r2SCAN on r2SCAN+rVV10 geometries run on amorphous Si3N4 with 4.3 NH2 and 4.3 NH per nm², surface N atom (bonded to 2 H and Si, and to Si of the adsorbate; 0.9 Å below the adsorbate-free surface's top heavy atom) beside intact adsorbed SiF4, coverage 0.86 per nm² (remark: one small patch, and a learned potential made the glass; the surface is metastable, as it has a lower form; at best metastable, as a reacted form is lower) finished: ground-state Bader charge of N = -1.66 e, Q_Bader of N (final state, incl. core-hole charge) = -1.48 e
DFT (r2SCAN) run on an extra N atom in amorphous WSi2, in one cell, at the highest saddle of the easiest endless path, with nearby atoms Si 1.79, Si 1.85, Si 1.99, W 2.35 Å away (remark: a learned potential made the glass) finished: Bader charge on N = -2.13 e, estimated partial volume per N atom = 7.3 Å³, largest single-atom displacement in the host matrix (species: Si) = 0.89 angstrom
r2SCAN on r2SCAN+rVV10 geometries run on bare amorphous InGaZnO4, N atom (bonded to 2 C and Ti, and to Zn of the surface) of intact adsorbed Ti(NMe2)4, coverage 0.86 per nm² (remark: one small patch, and a learned potential made the glass; at best metastable, as a reacted form is lower) finished: ground-state Bader charge of N = -1.24 e, Q_Bader of N (final state, incl. core-hole charge) = -1.20 e, number of electrons gained by the adsorbate on core-hole formation from Bader analysis, which overestimates the charge transfer = 0.23
DFT (r2SCAN) run on MIM structure with a monoclinic HfO2(001) dielectric and TiN(111) electrodes, N atom (bonded to 6 Ti at 2.10 to 2.18 Å; 3.6 Å into the electrode from the electrode's outer plane) in a stack (remark: one small model of the interface) finished: ground-state Bader charge of N = -1.82 e